Simulation summary

Al4Co4RuSi in Amm2, No. 38 by DFT (PBEsol) => mean distance from Si to its 8 nearest neighbours 2.399 Å
Hg3Zn5FeSe9 in P31m, middle pair by DFT (r2SCAN) (remark: doubtful: the moment doesn't fit the electron count, so bands are partly filled on this k-mesh) => net spin moment of the cell 8.177 μB, largest spin moment on one atom 3.506 μB